Simulation summary

| Crystal | Space group | Method | Atomic volume [Å³/atom] |
|---|---|---|---|
| NbCu3 | Pm-3m | rVV10 | 14.2 |
| MgMo$_{2}$Si$_{2}$ | P4/mbm | HSE06 | 14.3 |